Simulation summary

Formula; Space group; Method; Result
K2NpW3O12; R-3m; DFT (r2SCAN); "nearest-neighbour W–O distance 1.89 Å; nearest-neighbour Np–O distance 2.22 Å; nearest-neighbour K–O distance 2.78 Å"
CaVO5As; P2_1, No. 4; DFT (r2SCAN); "nearest-neighbour As–O distance 1.68 Å; nearest-neighbour V–O distance 1.86 Å; nearest-neighbour Ca–O distance 2.24 Å"
Ir3La2Ge; R-3m, No. 166; DFT (r2SCAN); "nearest-neighbour Ir–Ge distance 2.62 Å; nearest-neighbour La–Ir distance 3.03 Å"
In5Zn3Sr2; P-4m2, No. 115; DFT (r2SCAN); "nearest-neighbour Zn–In distance 2.65 Å; shortest Zn–Zn distance 2.70 Å; shortest In–In distance 2.98 Å; nearest-neighbour Sr–Zn distance 3.49 Å"
Nb10Ge6N; P-31m, No. 162; DFT (r2SCAN); "nearest-neighbour Nb–N distance 2.22 Å; shortest Nb–Nb distance 2.65 Å; nearest-neighbour Nb–Ge distance 2.67 Å"
PaBa2K3S6; C2/m, No. 12; r²SCAN+rVV10; "nearest-neighbour Pa–S distance 2.67 Å; nearest-neighbour Ba–S distance 3.12 Å; nearest-neighbour K–S distance 3.14 Å"
YbFeNiGe2; I-4m2; DFT (r2SCAN); "nearest-neighbour Fe–Ge distance 2.37 Å; nearest-neighbour Ni–Ge distance 2.37 Å; nearest-neighbour Yb–Ge distance 3.11 Å"
CsSb2O8P; C2/m, No. 12; DFT (r2SCAN); "nearest-neighbour P–O distance 1.51 Å; nearest-neighbour Sb–O distance 1.93 Å; nearest-neighbour Cs–O distance 3.08 Å"
Pt6CrW; P4/mmm, No. 123; DFT (r2SCAN); "shortest Pt–Pt distance 2.74 Å; nearest-neighbour W–Pt distance 2.74 Å; nearest-neighbour Cr–Pt distance 2.78 Å"
LiNaRbSb; R3m, No. 160; r²SCAN+rVV10; "nearest-neighbour Li–Sb distance 2.91 Å; nearest-neighbour Na–Li distance 3.08 Å; nearest-neighbour Rb–Na distance 3.50 Å"
Sr5Mg; P4/mmm; DFT (r2SCAN); "nearest-neighbour Sr–Mg distance 3.64 Å; shortest Sr–Sr distance 4.09 Å"
Mo6AuTe6; C2, No. 5; r²SCAN+rVV10; "shortest Mo–Mo distance 2.63 Å; nearest-neighbour Au–Te distance 2.74 Å; nearest-neighbour Mo–Te distance 2.77 Å"
C2H4N8O6; P-1, No. 2; r²SCAN+rVV10; "nearest-neighbour H–N distance 1.03 Å; nearest-neighbour O–N distance 1.20 Å; shortest N–N distance 1.32 Å; nearest-neighbour C–N distance 1.33 Å; shortest C–C distance 1.47 Å"
CdCuTl2Cl5; Cmc2_1, No. 36; r²SCAN+rVV10; "nearest-neighbour Cu–Cl distance 2.23 Å; nearest-neighbour Cd–Cl distance 2.59 Å; nearest-neighbour Tl–Cl distance 3.06 Å"
Y5Ge3C; P63/mcm; DFT (r2SCAN); "nearest-neighbour Y–C distance 2.48 Å; nearest-neighbour Y–Ge distance 3.02 Å"
La7AsN5; Cmcm, No. 63; DFT (r2SCAN); "nearest-neighbour La–N distance 2.38 Å; nearest-neighbour La–As distance 3.02 Å"